Computed values

* TlAsCl4 (space group Cmmm): AM05 mean atomic volume 31.2 A^3/atom
* ordered Hf0.5Ti0.5S2 (010) surface (space group Pc), film 12.4 angstroms in thickness: revPBE electron affinity 5.01 eV
* Cs2AgBiI4Br2 (space group I4/mmm): PBEsol average electron effective mass 0.22 mₑ
* TaSeTe (space group R3m): PBE+D3(BJ) DOS near EF (about ±0.2 eV) 0.814 states/eV per atom, average band velocity magnitude at EF 2.747 10⁵ m/s
* Cs7RbPb2Cl12 (space group R32): PBE E_f -1.81 eV atom⁻¹
* Mg3H4O5 (space group P-3m1), neutral vacant Mg site (site 2 of 2), 48-atom simulation cell: HSE06 calculated largest eigenvalue gap in the neighborhood of the Fermi level 4.622 eV, calculated HOMO-LUMO energy gap ΔEHL 0.000 eV, M_tot per cell 2 μ_B, maximum atom-resolved spin moment 0.301 μ_B
* GeSiC (space group Imm2): PBEsol mean atomic volume 14.2 A^3/atom
* ordered Nb0.5Ta0.5Si (space group Pmm2): vdW-DF DOS near EF (about ±0.4 eV) 0.479 states/eV per atom
* Ni2CuAg3 (space group Amm2): PBEsol mean atomic volume 13.7 A^3/atom
* PbSiGe2 (010) surface (space group Cm), film 10.5 angstroms in thickness: PBE surface formation energy 0.65 J/m2
* CsICl2 (space group R-3m), neutral Cl-on-I antisite, 32-atom cell: LDA mean outward NN displacement Δr around the defect -0.247 Å, displacement d_max of the most displaced host atom 0.247 Å
* CoPt, (110)-oriented film, ≈11-Å-thick layer: WC DOS near EF (about ±0.2 eV) 1.262 states/eV per atom, maximum atom-resolved spin moment 2.013 μ_B
* GaBNSb (space group Pmn2_1): MACE-MPA-0 (machine-learned potential) mean atomic volume 15.4 A^3/atom
* PbLa2O4 (space group Cmcm): BLYP E_f -2.92 eV atom⁻¹
* MgCd2Te3 (11-20) surface (space group P3m1), film 9.3 angstroms in thickness: PBE surface formation energy 0.23 J/m2
* SrS2 (space group I4/mcm), Br incorporated on the S sublattice, substitution level 1/16: LDA calculated HOMO-LUMO energy gap ΔEHL 0.000 eV